Simulation summary

| crystal | space group | system | observed | method | remark | result |
|---|---|---|---|---|---|---|
| rock-salt NbC | - | - | C44 150 GPa (rock salt, single crystal), Poisson's ratio 0.21 (fcc), Debye temperature 637 K (NaCl type, 298 K, diffraction, X-ray Debye-Waller factors) | PBE | - | elastic tensor component C$_{44}$ 168.0 GPa; isotropic Poisson ratio (VRH) 0.226; isotropic aggregate V$_P$ 8.604 km s⁻¹; speed of sound (shear waves, polycrystal) 5.120 km s⁻¹; Θ$_D$ (elastic) 752.2 K |
| trigonal HfNb$_2$CN$_2$ | P$\bar{3}$m1 | - | - | PET-OMat-S (machine-learned potential) | - | elastic tensor component C$_{44}$ 152.3 GPa; isotropic Poisson ratio (VRH) 0.272; isotropic aggregate V$_P$ 6.402 km s⁻¹; speed of sound (shear waves, polycrystal) 3.580 km s⁻¹; Θ$_D$ (elastic) 526.0 K |
| rhombohedral Zn$_8$Se$_7$Te | R3m | - | - | PET-OMat-S (machine-learned potential) | - | elastic tensor component C$_{44}$ 23.05 GPa |
| trigonal In$_4$GaAl$_3$N$_8$ | P3m1 | - | - | PET-OMAD-S (machine-learned potential) | - | elastic tensor component C$_{44}$ 58.01 GPa; isotropic Poisson ratio (VRH) 0.307; H$_V$ (empirical estimate) 10.54 GPa; isotropic aggregate V$_P$ 6.602 km s⁻¹; speed of sound (shear waves, polycrystal) 3.486 km s⁻¹; Θ$_D$ (elastic) 492.9 K |
| rhombohedral NiCu$_4$Al$_2$ | R3m | - | - | EAM (force field) | doubtful: it relaxed to a cell whose proportions differ from the given one's by over 8% | elastic tensor component C$_{44}$ 19.73 GPa; isotropic Poisson ratio (VRH) 0.372; isotropic aggregate V$_P$ 4.052 km s⁻¹; speed of sound (shear waves, polycrystal) 1.828 km s⁻¹; Θ$_D$ (elastic) 260.1 K |
| rock-salt HfN | Fm$\bar{3}$m | - | C44 150 GPa (rock salt), Poisson's ratio 0.25 (cubic), Debye temperature 421 K (B1, calorimetric, computed per mole of metal atoms, not per mole of all atoms, low-temperature specific heat) | optB88-vdW | - | elastic tensor component C$_{44}$ 114.6 GPa; isotropic Poisson ratio (VRH) 0.262; isotropic aggregate V$_P$ 5.950 km s⁻¹; speed of sound (shear waves, polycrystal) 3.377 km s⁻¹; Θ$_D$ (elastic) 493.3 K |
| rhombohedral In$_2$GaAlO$_6$ | R3 | - | - | SevenNet-l3i5 (machine-learned potential) | - | elastic tensor component C$_{44}$ 68.18 GPa; isotropic Poisson ratio (VRH) 0.293; isotropic aggregate V$_P$ 6.465 km s⁻¹; speed of sound (shear waves, polycrystal) 3.497 km s⁻¹; Θ$_D$ (elastic) 522.0 K |
| TiWAl | P-6m2 | - | - | EAM (force field) | - | elastic tensor component C$_{44}$ 4.01 GPa; isotropic Poisson ratio (VRH) 0.413 |
| tetragonal InGaSc$_2$N$_4$ | P$\bar{4}$2m | on the lattice of InGaAl2N4 | - | SevenNet-l3i5+D3(BJ) (machine-learned potential) | - | elastic tensor component C$_{44}$ 42.03 GPa |
| rhombohedral MgCdAlGa$_3$Se$_8$ | R3m | - | - | MACE-MPA-0 (machine-learned potential) | - | elastic tensor component C$_{44}$ 17.18 GPa; isotropic Poisson ratio (VRH) 0.352; isotropic aggregate V$_P$ 4.138 km s⁻¹; speed of sound (shear waves, polycrystal) 1.979 km s⁻¹; Θ$_D$ (elastic) 231.2 K |
| tetragonal V$_4$CrN$_5$ | I4/m | - | - | SevenNet-l3i5 (machine-learned potential) | - | elastic tensor component C$_{44}$ 22.98 GPa; isotropic Poisson ratio (VRH) 0.395 |
| tetragonal In$_5$SbAs$_4$ | I$\bar{4}$m2 | - | - | PET-OMat-S (machine-learned potential) | - | elastic tensor component C$_{44}$ 31.59 GPa; isotropic Poisson ratio (VRH) 0.280; H$_V$ (empirical estimate) 3.549 GPa; isotropic aggregate V$_P$ 3.798 km s⁻¹; speed of sound (shear waves, polycrystal) 2.099 km s⁻¹; Θ$_D$ (elastic) 221.7 K |